Computed values

Formula  System  Functional  Remark  Result
chlorine-passivated (2×1) reconstruction of the silicon (001) surface, outside the reaction site  reaction PH3(g) → PH2* + H* (dissociative adsorption) at the two atoms of one dimer (bare Si and bare Si), 2.36 nm² surface cell  RPBE//r2SCAN+rVV10  not checked against measurements  energy of adsorption before reaction, with negative values for bound states -0.82 eV; energy of reaction, from isolated reactants to product -1.83 eV
hydroxylated α-cristobalite SiO2(101) with 4.9 single silanols per nm²  reaction O-HfCl3* + Me2NNH2 → O-HfCl2(NHNMe2)* + HCl (co-reactant's ligand exchange; following O-H* + HfCl4 → O-HfCl3* + HCl; the grafted Hf is bonded to one O and one OH of the surface), 1.63 nm² surface cell  r2SCAN+rVV10  not checked against measurements  energy of adsorption before reaction, with negative values for bound states -1.22 eV; ΔE_rxn from the separated reactants to the separated products 0.20 eV; energy of the adsorbed products relative to the separated reactants, before desorption -0.21 eV; desorption energy E_des (gaseous product) 0.42 eV